Calculated properties

## C_Si defect near the polar-face SiO2/4H-SiC interface, distance from interface 2 6.4 Å, within 4H-SiC, (000-1) C-face in contact with SiO2
hybrid DFT (HSE06) results
remark: one site in one model; shallow levels aren't counted
stable charge across the gap of 4H-SiC: 0.00 e